When gaseous P(tBu) (name: (tert-butyl)phosphorus) is calculated with G0W0@ωB97X-D3(BJ)//ωB97X-D3(BJ) (remark: not checked against measurements), the E_B of occupied level 13 (numbered from the HOMO, degenerate levels grouped) is 20.0 eV, the E_B of occupied level 14 (numbered from the HOMO, degenerate levels grouped) is 22.5 eV and the E_B of occupied level 15 (numbered from the HOMO, degenerate levels grouped) is 25.7 eV.